Relaxed structures from a DFT study of PF3 adsorbed on Si-terminated IrSi(011) (axes b < a < c) precovered with 16.5 Si per nm²

They can include metastable forms and reference structures, such as a clean host or a free molecule. Learned potentials proposed many of the starting structures, and made any amorphous part.

A slab (F3Ir48PSi74), relaxed in rev-vdW-DF2 with the first 48 atoms held:
126
Lattice="13.176 0 0 -5.5698 11.9409 0 0 0 27.5" pbc="T T F"
Si 6.923 2.416 6
Si -0.296 2.818 6
Si 2.237 5.401 6
Si 8.194 5.803 6
Si -2.449 8.386 6
Si 3.507 8.788 6
Si 6.04 11.371 6
Si -1.179 11.774 6
Ir 0.398 0.6 6.788
Ir 4.62 2.107 6.788
Ir 8.888 3.585 6.788
Ir -0.066 5.092 6.788
Ir 4.201 6.571 6.788
Ir 8.423 8.078 6.788
Ir -0.485 9.556 6.788
Ir 3.737 11.063 6.788
Ir 6.696 0.194 7.05
Ir 10.963 1.672 7.05
Ir 2.009 3.179 7.05
Ir 6.277 4.657 7.05
Ir -2.677 6.164 7.05
Ir 1.59 7.643 7.05
Ir 5.812 9.15 7.05
Ir -3.096 10.628 7.05
Si 2.703 0.961 7.837
Si 8.66 1.364 7.837
Si 11.193 3.947 7.837
Si 3.973 4.349 7.837
Si 6.506 6.932 7.837
Si -0.713 7.334 7.837
Si 1.82 9.917 7.837
Si 7.777 10.319 7.837
Si 12.434 0.724 8.916
Si 5.215 1.126 8.916
Si 7.747 3.709 8.916
Si 0.528 4.111 8.916
Si 3.061 6.694 8.916
Si 9.018 7.096 8.916
Si -1.625 9.68 8.916
Si 4.331 10.082 8.916
Ir 10.131 0.415 9.704
Ir 1.222 1.894 9.704
Ir 5.444 3.401 9.704
Ir 9.712 4.879 9.704
Ir 0.758 6.386 9.704
Ir 5.025 7.864 9.704
Ir -3.929 9.371 9.704
Ir 0.339 10.849 9.704
Ir 3.314 0.004 10.025
Ir 7.534 1.51 9.98
Ir -1.353 2.995 10
Ir 2.83 4.493 9.958
Ir 7.105 5.969 9.985
Ir -1.843 7.485 9.955
Ir 2.441 8.962 10.012
Ir 6.633 10.454 9.967
Si 3.477 2.309 10.699
Si 9.545 2.642 10.671
Si -1.154 5.269 10.705
Si 7.298 8.248 10.706
Si 0.166 8.6 10.701
Si 2.624 11.238 10.715
Si -4.549 11.597 10.725
Si 4.792 5.644 10.752
Si 0.108 2.011 11.837
Si 6.002 2.35 11.807
Si 8.529 4.946 11.803
Si 3.862 7.959 11.841
Si -3.363 8.394 11.804
Si -0.857 10.9 11.835
Si 5.124 11.377 11.821
Si 1.356 5.422 11.857
Ir -2.7 6.109 12.489
Ir 6.683 0.148 12.566
Ir 6.251 4.649 12.58
Ir 10.983 1.704 12.666
Ir 8.265 2.665 12.687
Ir 2.045 3.209 12.686
Ir 1.547 7.678 12.715
Ir -1.141 8.627 12.727
Ir 5.82 9.165 12.659
Ir -3.124 10.649 12.706
Ir 4.052 1.18 12.753
Ir 7.903 7.219 12.823
Ir 7.415 11.691 12.775
Ir -0.606 4.222 12.852
Ir 3.632 5.761 12.926
Ir 3.153 10.175 12.884
Si 8.992 0.56 13.572
Si 1.778 0.909 13.614
Si 4.399 3.445 13.578
Si 10.254 3.904 13.557
Si -0.388 6.508 13.601
Si 5.687 6.822 13.645
Si 8.154 9.485 13.605
Si 0.779 9.857 13.591
Si 9.628 6.456 14.743
Si 4.425 9.104 14.678
Si 0.869 3.426 14.849
Si 6.262 0.068 14.939
Si 11.489 0.871 14.857
Si 6.294 10.48 14.942
Si 6.438 4.286 15.001
Si 8.396 2.93 15.133
Si 2.863 4.579 15.132
Si -1.933 8.167 15.077
Si -3.072 10.201 15.108
Si 4.241 1.251 15.204
Si 3.646 6.873 15.216
Si 1.454 7.762 15.161
Si -0.975 4.684 15.406
Si 7.61 7.454 15.37
Si 2.907 10.79 15.509
Si 0.528 1.3 15.699
Si 9.374 0.938 16.069
Si 9.94 4.499 16.055
Si 0.755 9.901 16.145
Si 4.603 3.332 16.178
Si 5.804 6.268 16.186
Si 8.04 9.575 16.214
Si -0.398 6.812 16.271
Si 2.485 0.227 16.392
F -1.987 9.504 18.588
P -1.229 10.883 18.87
F -0.07 10.29 19.794
F -2.177 11.391 20.05

A slab (F3Ir48PSi74), relaxed in rev-vdW-DF2 with the first 48 atoms held:
126
Lattice="13.176 0 0 -5.5698 11.9409 0 0 0 27.5" pbc="T T F"
Si 6.923 2.416 6
Si -0.296 2.818 6
Si 2.237 5.401 6
Si 8.194 5.803 6
Si -2.449 8.386 6
Si 3.507 8.788 6
Si 6.04 11.371 6
Si -1.179 11.774 6
Ir 0.398 0.6 6.788
Ir 4.62 2.107 6.788
Ir 8.888 3.585 6.788
Ir -0.066 5.092 6.788
Ir 4.201 6.571 6.788
Ir 8.423 8.078 6.788
Ir -0.485 9.556 6.788
Ir 3.737 11.063 6.788
Ir 6.696 0.194 7.05
Ir 10.963 1.672 7.05
Ir 2.009 3.179 7.05
Ir 6.277 4.657 7.05
Ir -2.677 6.164 7.05
Ir 1.59 7.643 7.05
Ir 5.812 9.15 7.05
Ir -3.096 10.628 7.05
Si 2.703 0.961 7.837
Si 8.66 1.364 7.837
Si 11.193 3.947 7.837
Si 3.973 4.349 7.837
Si 6.506 6.932 7.837
Si -0.713 7.334 7.837
Si 1.82 9.917 7.837
Si 7.777 10.319 7.837
Si 12.434 0.724 8.916
Si 5.215 1.126 8.916
Si 7.747 3.709 8.916
Si 0.528 4.111 8.916
Si 3.061 6.694 8.916
Si 9.018 7.096 8.916
Si -1.625 9.68 8.916
Si 4.331 10.082 8.916
Ir 10.131 0.415 9.704
Ir 1.222 1.894 9.704
Ir 5.444 3.401 9.704
Ir 9.712 4.879 9.704
Ir 0.758 6.386 9.704
Ir 5.025 7.864 9.704
Ir -3.929 9.371 9.704
Ir 0.339 10.849 9.704
Ir 3.314 0.004 10.026
Ir 7.534 1.51 9.98
Ir -1.352 2.995 9.999
Ir 2.83 4.494 9.96
Ir 7.105 5.97 9.986
Ir -1.842 7.484 9.954
Ir 2.441 8.962 10.012
Ir 6.633 10.455 9.966
Si 3.476 2.308 10.7
Si 9.546 2.642 10.671
Si -1.154 5.269 10.706
Si 7.297 8.25 10.703
Si 0.165 8.6 10.701
Si 2.623 11.238 10.715
Si -4.549 11.597 10.726
Si 4.793 5.645 10.753
Si 0.11 2.011 11.839
Si 6.003 2.351 11.807
Si 8.528 4.944 11.803
Si 3.862 7.961 11.841
Si -3.363 8.392 11.803
Si -0.857 10.9 11.835
Si 5.124 11.38 11.822
Si 1.357 5.421 11.857
Ir -2.7 6.107 12.49
Ir 6.681 0.146 12.566
Ir 6.251 4.649 12.582
Ir 10.985 1.706 12.667
Ir 8.265 2.663 12.687
Ir 2.045 3.208 12.692
Ir 1.547 7.679 12.716
Ir -1.142 8.628 12.727
Ir 5.82 9.168 12.659
Ir -3.124 10.648 12.708
Ir 4.054 1.182 12.753
Ir 7.9 7.217 12.816
Ir 7.417 11.693 12.777
Ir -0.605 4.222 12.854
Ir 3.632 5.763 12.926
Ir 3.151 10.175 12.884
Si 8.992 0.559 13.574
Si 1.78 0.907 13.626
Si 4.399 3.447 13.579
Si 10.252 3.904 13.556
Si -0.386 6.508 13.597
Si 5.686 6.825 13.645
Si 8.151 9.484 13.598
Si 0.778 9.858 13.594
Si 9.625 6.453 14.742
Si 4.422 9.109 14.68
Si 6.264 0.063 14.941
Si 11.492 0.874 14.858
Si 0.871 3.427 14.852
Si 6.29 10.485 14.938
Si 6.437 4.288 15.002
Si 8.392 2.928 15.134
Si 2.862 4.584 15.133
Si -1.932 8.161 15.07
Si -3.08 10.19 15.109
Si 4.254 1.261 15.202
Si 3.646 6.876 15.217
Si 1.457 7.777 15.161
Si -0.976 4.682 15.404
Si 7.606 7.448 15.361
Si 2.896 10.789 15.518
Si 0.525 1.309 15.72
Si 9.375 0.935 16.066
Si 9.938 4.496 16.052
Si 4.601 3.34 16.181
Si 5.804 6.268 16.195
Si 8.029 9.569 16.204
Si 0.732 9.905 16.164
Si -0.39 6.811 16.263
Si 2.487 0.227 16.367
P -3.274 7.485 18.512
F -2.64 8.865 19
F 8.571 7.536 19.389
F -2.439 6.525 19.472

A slab (F3Ir48PSi74), relaxed in rev-vdW-DF2 with the first 48 atoms held:
126
Lattice="13.176 0 0 -5.5698 11.9409 0 0 0 27.5" pbc="T T F"
Si 6.923 2.416 6
Si -0.296 2.818 6
Si 2.237 5.401 6
Si 8.194 5.803 6
Si -2.449 8.386 6
Si 3.507 8.788 6
Si 6.04 11.371 6
Si -1.179 11.774 6
Ir 0.398 0.6 6.788
Ir 4.62 2.107 6.788
Ir 8.888 3.585 6.788
Ir -0.066 5.092 6.788
Ir 4.201 6.571 6.788
Ir 8.423 8.078 6.788
Ir -0.485 9.556 6.788
Ir 3.737 11.063 6.788
Ir 6.696 0.194 7.05
Ir 10.963 1.672 7.05
Ir 2.009 3.179 7.05
Ir 6.277 4.657 7.05
Ir -2.677 6.164 7.05
Ir 1.59 7.643 7.05
Ir 5.812 9.15 7.05
Ir -3.096 10.628 7.05
Si 2.703 0.961 7.837
Si 8.66 1.364 7.837
Si 11.193 3.947 7.837
Si 3.973 4.349 7.837
Si 6.506 6.932 7.837
Si -0.713 7.334 7.837
Si 1.82 9.917 7.837
Si 7.777 10.319 7.837
Si 12.434 0.724 8.916
Si 5.215 1.126 8.916
Si 7.747 3.709 8.916
Si 0.528 4.111 8.916
Si 3.061 6.694 8.916
Si 9.018 7.096 8.916
Si -1.625 9.68 8.916
Si 4.331 10.082 8.916
Ir 10.131 0.415 9.704
Ir 1.222 1.894 9.704
Ir 5.444 3.401 9.704
Ir 9.712 4.879 9.704
Ir 0.758 6.386 9.704
Ir 5.025 7.864 9.704
Ir -3.929 9.371 9.704
Ir 0.339 10.849 9.704
Ir 3.314 0.005 10.023
Ir 7.534 1.51 9.981
Ir -1.352 2.996 9.999
Ir 2.83 4.493 9.959
Ir 7.105 5.969 9.985
Ir -1.842 7.484 9.955
Ir 2.441 8.962 10.013
Ir 6.632 10.454 9.966
Si 3.477 2.308 10.702
Si 9.546 2.642 10.671
Si -1.153 5.269 10.707
Si 7.297 8.248 10.707
Si 0.166 8.6 10.702
Si 2.624 11.238 10.716
Si -4.552 11.6 10.721
Si 4.792 5.645 10.754
Si 0.111 2.013 11.838
Si 6.003 2.353 11.808
Si 8.53 4.947 11.803
Si 3.864 7.962 11.842
Si -3.362 8.39 11.801
Si -0.854 10.904 11.834
Si 5.125 11.379 11.822
Si 1.359 5.423 11.857
Ir -2.698 6.11 12.491
Ir 6.685 0.15 12.568
Ir 6.253 4.651 12.583
Ir 10.986 1.707 12.664
Ir 8.267 2.666 12.687
Ir 2.046 3.21 12.691
Ir 1.549 7.681 12.718
Ir -1.139 8.632 12.727
Ir 5.822 9.167 12.663
Ir -3.127 10.651 12.687
Ir 4.055 1.183 12.759
Ir 7.904 7.22 12.824
Ir 7.415 11.692 12.773
Ir -0.603 4.226 12.855
Ir 3.634 5.765 12.93
Ir 3.155 10.177 12.888
Si 8.997 0.563 13.574
Si 1.776 0.908 13.621
Si 4.4 3.449 13.581
Si 10.255 3.904 13.558
Si -0.385 6.512 13.601
Si 5.688 6.825 13.647
Si 8.157 9.487 13.601
Si 0.78 9.861 13.592
Si 9.627 6.45 14.744
Si 4.429 9.11 14.683
Si 6.271 0.07 14.942
Si 11.503 0.873 14.853
Si 0.877 3.431 14.853
Si 6.301 10.482 14.947
Si 6.44 4.286 15.003
Si 8.398 2.929 15.134
Si 2.868 4.586 15.138
Si -1.93 8.156 15.077
Si -3.063 10.189 15.08
Si 4.253 1.257 15.209
Si 3.65 6.879 15.221
Si 1.456 7.766 15.163
Si -0.973 4.683 15.404
Si 7.612 7.453 15.37
Si 2.906 10.793 15.515
Si 0.532 1.315 15.722
Si 9.384 0.938 16.063
Si 9.943 4.495 16.057
Si 0.753 9.902 16.149
Si 4.605 3.337 16.187
Si 5.809 6.269 16.19
Si 8.052 9.573 16.21
Si -0.392 6.808 16.275
Si 2.487 0.212 16.36
P -1.676 10.269 18.653
F -0.766 11.521 19.042
F -0.861 9.163 19.467
F -2.82 10.502 19.742

A slab (F3Ir48PSi74), relaxed in rev-vdW-DF2 with the first 48 atoms held:
126
Lattice="13.176 0 0 -5.5698 11.9409 0 0 0 27.5" pbc="T T F"
Si 6.923 2.416 6
Si -0.296 2.818 6
Si 2.237 5.401 6
Si 8.194 5.803 6
Si -2.449 8.386 6
Si 3.507 8.788 6
Si 6.04 11.371 6
Si -1.179 11.774 6
Ir 0.398 0.6 6.788
Ir 4.62 2.107 6.788
Ir 8.888 3.585 6.788
Ir -0.066 5.092 6.788
Ir 4.201 6.571 6.788
Ir 8.423 8.078 6.788
Ir -0.485 9.556 6.788
Ir 3.737 11.063 6.788
Ir 6.696 0.194 7.05
Ir 10.963 1.672 7.05
Ir 2.009 3.179 7.05
Ir 6.277 4.657 7.05
Ir -2.677 6.164 7.05
Ir 1.59 7.643 7.05
Ir 5.812 9.15 7.05
Ir -3.096 10.628 7.05
Si 2.703 0.961 7.837
Si 8.66 1.364 7.837
Si 11.193 3.947 7.837
Si 3.973 4.349 7.837
Si 6.506 6.932 7.837
Si -0.713 7.334 7.837
Si 1.82 9.917 7.837
Si 7.777 10.319 7.837
Si 12.434 0.724 8.916
Si 5.215 1.126 8.916
Si 7.747 3.709 8.916
Si 0.528 4.111 8.916
Si 3.061 6.694 8.916
Si 9.018 7.096 8.916
Si -1.625 9.68 8.916
Si 4.331 10.082 8.916
Ir 10.131 0.415 9.704
Ir 1.222 1.894 9.704
Ir 5.444 3.401 9.704
Ir 9.712 4.879 9.704
Ir 0.758 6.386 9.704
Ir 5.025 7.864 9.704
Ir -3.929 9.371 9.704
Ir 0.339 10.849 9.704
Ir 3.313 0.004 10.025
Ir 7.534 1.51 9.98
Ir -1.353 2.995 10.001
Ir 2.831 4.494 9.961
Ir 7.105 5.969 9.985
Ir -1.843 7.484 9.955
Ir 2.441 8.962 10.011
Ir 6.633 10.455 9.966
Si 3.476 2.308 10.699
Si 9.546 2.641 10.672
Si -1.155 5.269 10.705
Si 7.297 8.248 10.705
Si 0.165 8.6 10.7
Si 2.624 11.239 10.714
Si -4.551 11.597 10.726
Si 4.794 5.645 10.75
Si 0.109 2.008 11.839
Si 6.003 2.351 11.807
Si 8.529 4.944 11.803
Si 3.861 7.96 11.841
Si -3.365 8.391 11.802
Si -0.858 10.9 11.833
Si 5.125 11.379 11.822
Si 1.354 5.418 11.856
Ir -2.701 6.108 12.491
Ir 6.681 0.146 12.563
Ir 6.252 4.65 12.582
Ir 10.985 1.704 12.672
Ir 8.266 2.663 12.688
Ir 2.044 3.204 12.69
Ir 1.545 7.678 12.711
Ir -1.143 8.626 12.724
Ir 5.819 9.165 12.659
Ir -3.125 10.648 12.702
Ir 4.055 1.182 12.753
Ir 7.901 7.218 12.82
Ir 7.417 11.691 12.779
Ir -0.606 4.22 12.851
Ir 3.63 5.76 12.92
Ir 3.151 10.176 12.883
Si 8.992 0.559 13.574
Si 1.781 0.905 13.624
Si 4.399 3.448 13.578
Si 10.253 3.904 13.559
Si -0.387 6.508 13.598
Si 5.684 6.824 13.642
Si 8.153 9.484 13.603
Si 0.778 9.855 13.59
Si 9.627 6.453 14.744
Si 4.423 9.108 14.678
Si 6.259 0.064 14.936
Si 11.489 0.868 14.862
Si 0.871 3.425 14.85
Si 6.294 10.479 14.947
Si 6.44 4.288 15.001
Si 8.397 2.928 15.136
Si 2.861 4.583 15.132
Si -1.931 8.162 15.075
Si -3.075 10.192 15.101
Si 4.252 1.266 15.203
Si 3.64 6.875 15.208
Si 1.453 7.776 15.158
Si -0.973 4.684 15.404
Si 7.609 7.452 15.366
Si 2.893 10.792 15.502
Si 0.522 1.307 15.718
Si 9.373 0.933 16.073
Si 9.942 4.497 16.056
Si 4.602 3.343 16.183
Si 5.802 6.27 16.186
Si 8.041 9.571 16.212
Si 0.73 9.908 16.155
Si -0.392 6.813 16.271
Si 2.486 0.227 16.362
P 3.9 8.785 18.45
F 5.284 9.581 18.41
F 3.067 9.87 19.267
F 4.247 7.824 19.671

A slab (F3Ir48PSi74), relaxed in rev-vdW-DF2 with the first 48 atoms held:
126
Lattice="13.176 0 0 -5.5698 11.9409 0 0 0 27.5" pbc="T T F"
Si 6.923 2.416 6
Si -0.296 2.818 6
Si 2.237 5.401 6
Si 8.194 5.803 6
Si -2.449 8.386 6
Si 3.507 8.788 6
Si 6.04 11.371 6
Si -1.179 11.774 6
Ir 0.398 0.6 6.788
Ir 4.62 2.107 6.788
Ir 8.888 3.585 6.788
Ir -0.066 5.092 6.788
Ir 4.201 6.571 6.788
Ir 8.423 8.078 6.788
Ir -0.485 9.556 6.788
Ir 3.737 11.063 6.788
Ir 6.696 0.194 7.05
Ir 10.963 1.672 7.05
Ir 2.009 3.179 7.05
Ir 6.277 4.657 7.05
Ir -2.677 6.164 7.05
Ir 1.59 7.643 7.05
Ir 5.812 9.15 7.05
Ir -3.096 10.628 7.05
Si 2.703 0.961 7.837
Si 8.66 1.364 7.837
Si 11.193 3.947 7.837
Si 3.973 4.349 7.837
Si 6.506 6.932 7.837
Si -0.713 7.334 7.837
Si 1.82 9.917 7.837
Si 7.777 10.319 7.837
Si 12.434 0.724 8.916
Si 5.215 1.126 8.916
Si 7.747 3.709 8.916
Si 0.528 4.111 8.916
Si 3.061 6.694 8.916
Si 9.018 7.096 8.916
Si -1.625 9.68 8.916
Si 4.331 10.082 8.916
Ir 10.131 0.415 9.704
Ir 1.222 1.894 9.704
Ir 5.444 3.401 9.704
Ir 9.712 4.879 9.704
Ir 0.758 6.386 9.704
Ir 5.025 7.864 9.704
Ir -3.929 9.371 9.704
Ir 0.339 10.849 9.704
Ir 3.314 0.004 10.028
Ir 7.534 1.51 9.98
Ir -1.352 2.996 10
Ir 2.829 4.493 9.959
Ir 7.105 5.97 9.984
Ir -1.842 7.485 9.956
Ir 2.441 8.963 10.013
Ir 6.634 10.455 9.966
Si 3.475 2.309 10.701
Si 9.546 2.642 10.671
Si -1.154 5.27 10.707
Si 7.299 8.248 10.706
Si 0.166 8.6 10.704
Si 2.624 11.239 10.716
Si -4.55 11.597 10.73
Si 4.792 5.646 10.752
Si 0.114 2.014 11.84
Si 6.004 2.352 11.806
Si 8.531 4.949 11.803
Si 3.862 7.963 11.84
Si -3.358 8.398 11.803
Si -0.855 10.903 11.835
Si 5.127 11.383 11.822
Si 1.357 5.425 11.858
Ir -2.699 6.113 12.492
Ir 6.683 0.149 12.567
Ir 6.253 4.651 12.575
Ir 10.987 1.71 12.668
Ir 8.266 2.667 12.686
Ir 2.047 3.212 12.697
Ir 1.549 7.683 12.722
Ir -1.139 8.632 12.732
Ir 5.821 9.168 12.657
Ir -3.121 10.651 12.716
Ir 4.056 1.184 12.754
Ir 7.904 7.224 12.826
Ir 7.42 11.697 12.784
Ir -0.604 4.226 12.855
Ir 3.633 5.766 12.927
Ir 3.155 10.178 12.885
Si 8.995 0.564 13.574
Si 1.783 0.912 13.63
Si 4.401 3.45 13.578
Si 10.255 3.908 13.557
Si -0.384 6.512 13.603
Si 5.686 6.827 13.639
Si 8.158 9.487 13.599
Si 0.781 9.861 13.597
Si 9.629 6.457 14.744
Si 4.426 9.111 14.68
Si 6.262 0.064 14.941
Si 11.488 0.88 14.86
Si 0.872 3.43 14.855
Si 6.297 10.493 14.922
Si 6.446 4.283 14.992
Si 8.402 2.93 15.134
Si 2.866 4.584 15.137
Si -1.93 8.166 15.08
Si -3.079 10.192 15.118
Si 4.255 1.267 15.203
Si 3.64 6.876 15.213
Si 1.453 7.779 15.17
Si -0.973 4.689 15.406
Si 7.608 7.452 15.368
Si 2.899 10.793 15.511
Si 0.521 1.313 15.724
Si 9.375 0.937 16.07
Si 9.942 4.501 16.056
Si 4.61 3.343 16.183
Si 5.806 6.258 16.179
Si 8.024 9.578 16.211
Si 0.742 9.912 16.169
Si -0.394 6.815 16.276
Si 2.486 0.235 16.364
P 5.282 9 18.187
F 3.781 8.567 18.526
F 5.168 10.513 18.689
F 5.971 8.399 19.491
